Simulation summary

the (010) monoclinic La2MgO6Pt surface [P2_1/c, monoclinic] (thickness t = 5.6 Å) was studied in HSE06, where its avg. NN distance rNN equals 2.033 Å, its extent of the slab's atomic coordinates along the surface normal equals 4.840 Å and its minimum interatomic distance equals 1.925 Å. the (110) tetragonal CrZn3Zr4 surface [P4/mmm, tetragonal] (thickness t = 9.3 Å) was studied in PBEsol, where its avg. NN distance rNN equals 2.749 Å, its extent of the slab's atomic coordinates along the surface normal equals 7.107 Å and its minimum interatomic distance equals 2.647 Å. Within HSE06, the (010) monoclinic Br5K2Li3 surface [C2/m, monoclinic] (thickness t = 4.2 Å) is found to have an avg. NN distance rNN of 2.601 Å, an extent of the slab's atomic coordinates along the surface normal of 3.917 Å and a minimum interatomic distance of 2.431 Å. Within HSE06, the (10-10) trigonal Cd2MgS3 surface [P-3m1, trigonal] (thickness t = 6.5 Å) is found to have an avg. NN distance rNN of 2.435 Å, an extent of the slab's atomic coordinates along the surface normal of 5.218 Å and a minimum interatomic distance of 2.431 Å. Within r²SCAN, the (110) tetragonal Ir2MgSc3 surface [P4/mmm, tetragonal] (thickness t = 8.8 Å) is found to have an avg. NN distance rNN of 2.727 Å, an extent of the slab's atomic coordinates along the surface normal of 7.061 Å and a minimum interatomic distance of 2.612 Å. A (100)-oriented film of InSeTl (about 11 Å thick, orientation given in the ordered crystal's axes, with cesium in place of the outermost thallium) was studied in PBEsol, where its avg. NN distance rNN equals 2.945 Å, its thickness excluding van der Waals radii equals 9.664 Å and its nearest-neighbour separation between a substitutional atom and the host film equals 3.371 Å. The (001) surface of InGaAl2O6 [C2/c] (10.4 Å film) was studied in HSE06, where its avg. NN distance rNN equals 1.831 Å, its extent of the slab's atomic coordinates along the surface normal equals 9.398 Å and its minimum interatomic distance equals 1.729 Å. The (100) surface of Na2MgSnSe4 [I-4] (10.3 Å film) was studied in PBEsol, where its avg. NN distance rNN equals 2.627 Å, its extent of the slab's atomic coordinates along the surface normal equals 9.973 Å and its minimum interatomic distance equals 2.468 Å. the (10-10) rhombohedral Cu2Ga4NiSr surface [R-3m, rhombohedral] (thickness t = 4.7 Å) was studied in r²SCAN, where its avg. NN distance rNN equals 2.491 Å, its extent of the slab's atomic coordinates along the surface normal equals 4.584 Å and its minimum interatomic distance equals 2.290 Å. the (110) tetragonal NbPd3Zn2 surface [P4/mmm, tetragonal] (thickness t = 4.0 Å) was studied in r²SCAN, where its avg. NN distance rNN equals 2.632 Å, its extent of the slab's atomic coordinates along the surface normal equals 2.150 Å and its minimum interatomic distance equals 2.625 Å. Within PBEsol, the (001) surface of YbVO3 [Pnma] (10.3 Å film) is found to have an avg. NN distance rNN of 1.950 Å, an extent of the slab's atomic coordinates along the surface normal of 9.564 Å and a minimum interatomic distance of 1.749 Å. Within HSE06, the (010) surface of Mg2ZnTe3 [Cc] (13.4 Å film) is found to have an avg. NN distance rNN of 2.679 Å, an extent of the slab's atomic coordinates along the surface normal of 11.72 Å and a minimum interatomic distance of 2.593 Å. the (10-10) hexagonal Sb2Sc6W surface [P-62m, hexagonal] (thickness t = 6.5 Å) was studied in r²SCAN, where its avg. NN distance rNN equals 2.851 Å, its extent of the slab's atomic coordinates along the surface normal equals 4.646 Å and its minimum interatomic distance equals 2.724 Å. the (110) cubic Au2GaZr surface [Fm-3m, cubic] (thickness t = 4.6 Å) was studied in r²SCAN, where its avg. NN distance rNN equals 2.796 Å, its extent of the slab's atomic coordinates along the surface normal equals 2.818 Å and its minimum interatomic distance equals 2.737 Å. Within PBEsol, a (110)-oriented film of AlPdZr2 (~11 Å thick, outermost Al replaced by Si) is found to have an avg. NN distance rNN of 2.825 Å, a thickness excluding van der Waals radii of 8.527 Å and a nearest-neighbour separation between a substitutional atom and the host film of 2.791 Å. Within r²SCAN, the (001) tetragonal Re4Si2Y surface [P4_2/mnm, tetragonal] (thickness t = 8.2 Å) is found to have an avg. NN distance rNN of 2.501 Å, an extent of the slab's atomic coordinates along the surface normal of 6.321 Å and a minimum interatomic distance of 2.367 Å. A (0001) film of Sc6Sn2O (about 10 Å thick (on the ordered crystal's own axes), with Y for the outermost Sc) was studied in PBEsol, where its avg. NN distance rNN equals 2.440 Å, its thickness excluding van der Waals radii equals 8.142 Å and its nearest-neighbour separation between a substitutional atom and the host film equals 2.370 Å. The (001) surface of CoNiSi [Pnma] (3.5 Å film) was studied in PBEsol, where its avg. NN distance rNN equals 2.277 Å, its extent of the slab's atomic coordinates along the surface normal equals 2.475 Å and its minimum interatomic distance equals 2.213 Å. The (11-20) surface of Ca5ZnPb3 [P63/mcm] (9.4 Å film) was studied in r²SCAN, where its avg. NN distance rNN equals 3.101 Å, its extent of the slab's atomic coordinates along the surface normal equals 8.988 Å and its minimum interatomic distance equals 2.501 Å. The (0001) surface of Fe2Al [P-3m1] (7.6 Å film) was studied in PBEsol, where its avg. NN distance rNN equals 2.346 Å, its extent of the slab's atomic coordinates along the surface normal equals 6.190 Å and its minimum interatomic distance equals 2.248 Å. A (001)-oriented film of TaV5W6 (approximately 13 Å thick, {110} in cubic notation, with titanium replacing the outermost vanadium) was studied in PBEsol, where its avg. NN distance rNN equals 2.643 Å, its thickness excluding van der Waals radii equals 11.00 Å and its nearest-neighbour separation between a substitutional atom and the host film equals 2.646 Å. The (100) surface of MgTl2SiTe4 [I-42m] (12.5 Å film) was studied in HSE06, where its avg. NN distance rNN equals 2.798 Å, its extent of the slab's atomic coordinates along the surface normal equals 11.37 Å and its minimum interatomic distance equals 2.507 Å. Within HSE06, the (010) surface of Cr2Ag2SbS6 [C2/m] (16.1 Å film) is found to have an avg. NN distance rNN of 2.366 Å, an extent of the slab's atomic coordinates along the surface normal of 14.78 Å and a minimum interatomic distance of 2.246 Å. Within PBEsol, a (001)-oriented film of Ca3GaIn (film thickness ca. 8 Å, Miller indices {110} in the underlying tetragonal lattice, Ba substitution at the outermost Ca positions) is found to have an avg. NN distance rNN of 3.174 Å, a thickness excluding van der Waals radii of 6.427 Å and a nearest-neighbour separation between a substitutional atom and the host film of 3.232 Å.